DFT results

Compound & Space group & System & Method & Remark & Energy per atom referenced to the R-3-ordered phase with 57% unlike pairs [meV atom⁻¹] \\
\hline
La2NiCdO6 & R-3 & R-3 order with 50% unlike pairs & PBE0 & doubtful: it includes the strain energy of another functional's geometry & 68.28 \\